Crystal & Space group & Theory & Calculated minimum direct band gap [eV] \\
\hline
BaCO₃ & C2/m & LDA & 4.210 \\